Relaxed structures from a DFT study of a free-standing (001) film of 6 cation layers cut from antipolar orthorhombic (Pbca) ZrO2; indexed on a 10.1 × 5.3 × 5.1 Å cell, at +1.5% biaxial strain, bare

They can include metastable forms, forms that only their symmetry keeps from distorting, and reference structures, such as a clean host or a free molecule. Many lattices were held, and may come from another functional. Learned potentials proposed many of the starting structures, and made any amorphous part.

A film (48 O and 24 Zr atoms), relaxed in r2SCAN+rVV10:
72
Lattice="5.3416 0 0 0 10.2195 0 0 0 29.3" pbc="T T F"
O 1.544 4.045 7.015
O 4.48 6.405 7.072
O 4.493 9.258 7.084
O 4.17 1.989 7.231
Zr 0.398 5.232 8.033
Zr 3.492 7.776 8.025
Zr 2.76 2.948 8.169
Zr 4.978 0.502 8.293
O 1.523 1.416 8.645
O 1.835 6.579 8.59
O 4.105 4.314 9.147
O 3.693 9.396 9.461
O 0.954 9.417 9.596
O 1.381 4.17 9.689
O 4.164 6.943 9.808
O 3.897 1.814 9.891
Zr 2.34 0.429 10.497
Zr 2.547 5.691 10.502
Zr 5.104 3.311 10.843
Zr 5.094 8.475 10.928
O 1.174 6.919 11.323
O 1.053 1.79 11.353
O 4.009 4.872 11.805
O 3.954 10.002 11.945
O 1.387 4.51 12.219
O 1.34 9.589 12.185
O 4.28 2.51 12.652
O 4.251 7.548 12.656
Zr 0.218 0.918 13.147
Zr 0.269 6.01 13.143
Zr 2.905 3.773 13.507
Zr 2.909 8.885 13.532
O 1.633 2.177 13.972
O 1.627 7.288 13.973
O 4.037 0.213 14.525
O 4.044 5.303 14.46
O 1.297 4.921 14.84
O 1.303 10.011 14.775
O 3.714 2.936 15.328
O 3.707 8.047 15.328
Zr 2.432 1.339 15.768
Zr 2.436 6.451 15.793
Zr 5.072 4.214 16.158
Zr 5.122 9.306 16.153
O 1.09 2.676 16.645
O 1.06 7.714 16.648
O 4.001 0.634 17.115
O 3.953 5.714 17.081
O 1.386 0.222 17.355
O 1.331 5.351 17.495
O 4.288 8.433 17.947
O 4.167 3.304 17.978
Zr 0.246 1.749 18.372
Zr 0.237 6.913 18.457
Zr 2.793 4.533 18.798
Zr 3 9.794 18.804
O 1.443 8.41 19.409
O 1.176 3.28 19.492
O 3.959 6.053 19.611
O 4.387 0.806 19.704
O 1.648 0.828 19.839
O 1.236 5.909 20.153
O 3.505 3.644 20.71
O 3.817 8.807 20.655
Zr 0.363 9.721 21.007
Zr 2.58 7.275 21.132
Zr 1.848 2.447 21.275
Zr 4.943 4.991 21.267
O 1.17 8.234 22.07
O 0.848 0.965 22.216
O 0.86 3.818 22.228
O 3.796 6.178 22.285
